Computed values

Calculations on the reaction TaCp(NH)* + H* → Ta(NH)* + CpH* on N-terminated ε-TaN(10-11) with rev-vdW-DF2 (remark: the saddle has no imaginary mode on a rigid slab; the surface itself rearranges; the saddle is only one stage's, and another may be higher; DFT didn't follow the whole path; the saddle is mainly another motion than the bond's breaking) yield a d(Ta–C) at the transition state for the bond being cleaved of 3.42 Å, a carbon-hydrogen distance in the activated complex (bond being formed) of 1.10 Å, a net Bader charge on the adsorbate in the activated complex of -0.23 e and a zero-point energy correction to the forward activation energy of 0.07 eV.